DFT results

| formula | space group | functional | min. wavelength for anomalous dispersion (negative β$_2$) in a waveguide [nm] |
|---|---|---|---|
| wolframite-type MgWO4 | P2/c | MPB, on r²SCAN with the gap of HSE06 | 612 |
| Ag2 Cd1 Ge1 S4 | Pmn2$_1$ | MPB, on r²SCAN+rVV10 with the gap of HSE06 | 882 |
| ε-InSe | P$\bar{6}$m2 | MPB, on r²SCAN+rVV10 with the gap of HSE06 | 1387 |
| tungsten oxide WO$_3$ | Pbcm | MPB, on r²SCAN with the gap of HSE06 | 770 |
| half-Heusler LiMgBi | - | MPB, on r²SCAN+rVV10 with the gap of HSE06 | 1277 |
| Ag2 Ge1 O6 Te1 | R3 | MPB, on r²SCAN with the gap of HSE06 | 823 |
| zinc-blende MgS | - | MPB, on r²SCAN with the gap of HSE06 | 725 |
| titanium tin oxide Ti$_3$Sn$_2$O$_{10}$ | Cmm2 | MPB, on r²SCAN with the gap of HSE06 | 640 |